First-principles data

According to rev-vdW-DF2, the decomposition of surface-bound HCOOH to surface-bound HCOO and H on Mo(110) with 10.7 coadsorbed F atoms per nm² (supercell area of 1.12 nm²) (remark: not checked against measurements; the layer rearranges into a higher form than its reference, and a lower one may exist; the layer has a lower arrangement that the search missed) has a reaction energy with each species adsorbed separately of -1.03 eV.
According to HSE06 on r2SCAN+rVV10 geometries, zinc blende AlN with Lu on 33.3% of the cation sites (stress-free, one quasi-random Al32Lu16N48 cell) (remark: this method missed its lab check) has a theoretical energy band gap (counting any defect levels) of 3.93 eV.
At the transition-state theory with Eckart tunneling on r2SCAN-D4//ωB97X-D3(BJ) level, the gas-phase reaction NH3 + cyclo[OSiH2OSiH2OSiH2OSiH2] → NH2SiH2OSiH2OSiH2OSiH2OH (second reactant: a molecular model of a siloxane ring of four Si; surface modeled: silica) (remark: not checked against measurements) shows a log10 rate constant (cm3 molecule-1 s-1, 100 °C, high-P limit) of -30.2, a log10 rate constant (cm3 molecule-1 s-1, 200 °C, high-P limit) of -26.7, a log10 rate constant (cm3 molecule-1 s-1, 300 °C, high-P limit) of -24.3 and a log10 rate constant (cm3 molecule-1 s-1, 400 °C, high-P limit) of -22.6.
At the LAK on r2SCAN geometries level, an O atom (of a hydroxyl; neighbours Ga at 1.88 Å (which has 4 O), Zn at 2.07 Å (5 O), Zn at 2.27 Å (5 O); H at 1.001 Å; 1.0 Å from the defect) at interstitial H (charge +1; as a hydroxyl; nearest metals Ga at 2.2 Å, Zn at 2.4 Å, Zn at 2.5 Å, Zn at 2.6 Å and Ga at 2.7 Å) in Ga-Zn-O in the amorphous phase (Ga:Zn at. ratio 1:1) (remark: such values missed their lab check; a learned potential made the glass; the sign means little, as η is near 1) shows a ¹⁷O quadrupolar coupling constant C_Q of 4.99 MHz and a quadrupolar asymmetry parameter ηQ of 0.91.
According to r2SCAN+rVV10, Ti-alloyed polar Pca2₁ HfO₂ with Ti on 6.25% of cation sites (epitaxially strained to the (001) plane of the polar phase at -1% biaxial strain, in its own lowest-energy orientation, single Hf₃₀Ti₂O₆₄ SQS) (remark: not checked against measurements) has an energy above the polar Pca2_1 film of 0.0 meV per formula unit.
At the one-shot HSE06 on r2SCAN+rVV10 orbitals and geometries level, a free-standing (110) slab of tetragonal (P42/nmc) ZrO₂ with 4 cation layers (indexing cell: 3.6 × 3.6 × 5.2 Å, surface substitution: O → 2 F, count on each face: 2 per 26 Å² cell) (remark: not checked against measurements; the film left that phase as it relaxed, and what it became depends on the search; the k-mesh can miss a band edge) shows a two-surface average ionization energy (IE) of 8.57 eV, a depth of the conduction band minimum below the vacuum level, averaged over both faces of 2.94 eV and a theoretical energy band gap (counting any surface states) of 5.64 eV.
According to r2SCAN meta-GGA, LaNi2B2C in I4/mmm (r2SCAN structure) has a product of bulk resistivity and electron mean free path for current along a, with constant mean free path of 10.4 ×10⁻¹⁶ Ω m², a c-axis ρ₀λ figure of merit in the constant-mean-free-path approximation of 19.9 ×10⁻¹⁶ Ω m² and a resistivity scaling figure of merit ρλ (constant-λ approximation, from orientation-averaged σ) of 12.4 ×10⁻¹⁶ Ω m².
At the HSE06-D3(BJ)//r2SCAN+rVV10 level, the reaction Ru(acac)2(CO)2 → Ru(acac)(CO)2* + acac* (Ru(acac)2(CO)2 = bis(acetylacetonato)dicarbonylruthenium) on Cu2O(100) with 5.6 bridging OH per nm² (a model of copper's native oxide) (1.43 nm² cell) (remark: not checked against measurements) shows a reaction energy before product desorption, relative to the separated reactants of -0.04 eV.
According to RPBE at r2SCAN's lattice, phosphorus replacing germanium neighboring the hydrogen interstitial in zinc blende Si₀.₅Ge₀.₅ in F4̄3m, No. 216 (chemically ordered alloy, defect charge 0, point group C_3v) has a length of the H–Si bond at the defect center in a supercell of 64 lattice sites with single-k-point sampling of 1.570 Å and a mean P–Si distance over 3 neighbors of the defect P atom in a 64-site cell with one k-point of 2.321 Å.
According to LDA on r2SCAN+rVV10 geometries, Al-site Mg paired with Al-site Hf at the (112̄0) 180° domain boundary in AlN (wurtzite) (armchair IDB, q = 0, defect sites (0.333, 0.667, 0) and (-0.667, -0.333, 0) in the nonpolar reference cell, 1 complex per 107 Å² of boundary) (remark: not checked against measurements) has a defect-to-DW binding energy (positive means attraction) of 0.005 eV and a defect energy offset between the two domains, magnitude of 0.000 eV.
According to scalar-relativistic r2SCAN, an isolated neutral Li–Cr atom pair (pair potential normalized to the Coulomb repulsion of the bare nuclei, lowest electronic state obtained) (remark: not checked against measurements) has a screening function φ(1.3 Å) of 0.00745, a screening function φ(1.4 Å) of 0.00567, a screening function φ(1.5 Å) of 0.00428, a screening function φ(1.6 Å) of 0.00313, a screening function φ(1.8 Å) of 0.00133 and a screening function φ(2 Å) of 2.86e-05.
According to harmonic transition-state theory on optB88-vdW//rev-vdW-DF2, the reaction CH3NCH2CHN(CH2)CH3* → CH3N(CH2)CHCHNCH3* + H* on Co/Si-terminated CoSi(100) (remark: the same calculation in rev-vdW-DF2 missed its lab check on barriers) has a decadic logarithm of the forward rate coefficient in s⁻¹ at 200 °C of 3.2, a decadic logarithm of the forward rate coefficient in s⁻¹ at 300 °C of 5.0, a decadic logarithm of the forward rate coefficient in s⁻¹ at 400 °C of 6.3 and a log10 of the site-normalized backward rate constant in s⁻¹ at unit coverages, 300 °C of 3.2.
At the LDA on rescaled PBEsol geometries level, the B step (close-packed, with a triangular microfacet) on the (111) surface of CoSi₂ (fluorite structure, unreconstructed, terraces terminated by a complete Si-Co-Si trilayer, single-layer step, from vicinal (553) with terrace width 14.1 Å, third most stable edge termination in PBEsol at mid-range chemical potentials, lowest-coordinated atom 4-fold Co, Si deficit of 1 per period relative to bulk plus terraces) (remark: such dipoles came out smaller than the few measured ones) shows a dipole moment per step-edge period μ_step (positive for a work function decrease) of 0.394 D.
According to HSE06 on r2SCAN geometries, an O atom (bonded to 1 In, 1 Ga and 1 Zn; 1.82 Å from the defect) at an O vacancy holding two H (charge +2; as one H on metal and a hydroxyl; the missing O was bonded to 1 In, 1 Ga and 2 Zn; nearest metals Zn at 1.8 Å, Zn at 2.0 Å, Ga at 2.2 Å, In at 2.9 Å and Zn at 3.3 Å) in amorphous In-Ga-Zn oxide (In:Ga:Zn = 2:1:2) (remark: such values missed their lab check; a learned potential made the glass) has a ¹⁷O quadrupolar coupling constant C_Q of 3.83 MHz.
According to HSE06-D3(BJ)//r2SCAN+rVV10, the ligand transfer O* + Hhfac → O-H* + hfac*, which hands hfac to a top In atom (originally bonded to 5 O) on clean (111) surface of bixbyite In₂O₃ (1.78 nm² supercell) (remark: not checked against measurements) has an adsorption energy of the unreacted molecule (negative = exothermic) of -0.93 eV, a reaction energy referenced to the separated reactants of -2.10 eV and a reaction energy (from the separated reactants to the product, in the surface's lowest form found) of -2.17 eV.
At the r2SCAN+rVV10 level, MoO2Cl2 adsorbed on a full inhibitor layer of butanethiol (bound by BuSH → C4H9S* + ½ H2; 6.1 per nm²), less one molecule per cell, on bare Co(0001) slab (surface cell area 1.47 nm²) shows a shortest Mo–Co distance between the molecule and the surface (Mo in the molecule, Co in the surface) of 2.38 Å, a precursor Mo height above the top non-hydrogen atom of the undisturbed layer of -5.0 Å and a Q_Bader(adsorbate) of -1.32 e.
At the HSE06 (partly with r2SCAN force constants) + T-matrix and Boltzmann transport level, tantalum replacing zinc in zincite (ZnO) (N_defect = 1e20 cm^-3, charge state +3, free-carrier scattering omitted) (remark: the same calculation in r2SCAN missed its lab check on dopants that give free carriers) shows a mean inverse phonon lifetime at 1.5 THz from the defect mass difference alone of 5.6 ns⁻¹, a mean inverse phonon lifetime at 2 THz from the defect mass difference alone of 43 ns⁻¹, a mean inverse phonon lifetime at 3 THz from the defect mass difference alone of 36 ns⁻¹ and a mean inverse phonon lifetime at 4 THz from the defect mass difference alone of 28 ns⁻¹.
According to r2SCAN+rVV10, SiMe3(NHSiMe3) adsorbed on bare cubic TaN(100), distorted (non-dissociative adsorption, θ = 0.65 nm⁻²) (remark: the thin slab distorts; the surface is metastable, as it has a lower form; at best metastable, as a reacted form is lower in r2SCAN+rVV10) has a net Bader charge of the adsorbate of -0.05 e and a work function shift upon adsorption of -0.88 eV.
At the transition-state theory on ωB97M(2)//PBE0-D3(BJ) level, the gas-phase reaction Ca(NEt2)2 → CaH(NEt2) + EtN=CHMe (remark: not checked against measurements; the saddle lies below the separated products) shows a base-10 logarithm of the high-pressure limiting rate constant (in s⁻¹) at 200 °C of 2.8, a base-10 logarithm of the high-pressure limiting rate constant (in s⁻¹) at 300 °C of 5.1 and a base-10 logarithm of the high-pressure limiting rate constant (in s⁻¹) at 400 °C of 6.4.
At the PBE0-D3(BJ) level, gaseous AuMe3(CO) shows a minimum Au-C distance from the central atom to a ligand of 1.972 Å, a longest gold-carbon distance from centre to ligand of 2.119 Å, an IAO net atomic charge on the central gold atom of 1.06 e and a net atomic charge of the central gold atom by Bader partitioning of 0.50 e.
At the rev-vdW-DF2 level, an adlayer of atomic Si on Ni/Si-terminated NiSi(010) (axes b < a < c) (1.16 nm² cell) shows a work function for an areal density of 13.9 adsorbates per nm² of 4.72 eV and a layer-averaged Bader charge of the adsorbates at a surface density of 13.9 nm⁻² of 0.07 e.
At the DD-r2SCAN + one-dimensional multiphonon theory with HSE06 coupling level, interstitial N in wurtzite GaN in P63mc (net spin 2 μB at charge +1 and 1 μB at charge 0) (remark: from an extrapolated curve; depends on where the coupling is taken; such values missed their lab check badly, and real capture can be far faster) shows a direct multiphonon hole capture cross-section at room temperature, charge state 0 of 1e-19 cm².
According to HSE06 on r2SCAN geometries, an O atom (neighbours Zn at 1.99 Å (which has 4 O), In at 2.17 Å (5 O), In at 2.17 Å (6 O), In at 2.22 Å (4 O); 2.69 Å from the defect) at an O vacancy holding one H (charge 0; as H on metal; the missing O was bonded to 3 In and 1 Zn; nearest metals In at 2.0 Å, In at 2.1 Å, Zn at 2.4 Å, Zn at 3.2 Å and Zn at 3.2 Å) in amorphous indium gallium zinc oxide with an atomic ratio of In:Ga:Zn = 2:1:3 (remark: not checked against measurements; a learned potential made the glass; it may ionize in a larger cell; this form is never the stable one in HSE06) has an isotropic hyperfine interaction constant of the ¹⁷O nucleus of -107 MHz, a smallest-magnitude principal value of the ¹⁷O hyperfine tensor of -94.0 MHz, an intermediate-magnitude ¹⁷O A-tensor principal component of -95.0 MHz and a largest-magnitude principal value of the ¹⁷O hyperfine tensor of -131 MHz.
At the r2SCAN meta-GGA level, Al,Gd-codoped polar orthorhombic (Pca2_1) ZrO₂ with Al on 6.25% and Gd on 6.25% of the cation sites and compensating vacancies on 3.12% of the O sites (zero stress, single Zr₂₈Al₂Gd₂O₆₂ SQS, single domain, axis 1 ∥ long axis, axis 3 ∥ P (fluorite reference)) (remark: not checked against measurements; a more distorted form of the stress-free polar phase is lower) shows a piezoelectric stress constant e33 of -1.90 C/m2, a piezoelectric stress constant e31 of -1.90 C/m2, a piezoelectric stress constant e32 of -1.69 C/m2, a piezoelectric stress constant e15 of -0.26 C/m2 and a piezoelectric stress constant e24 of 0.84 C/m2.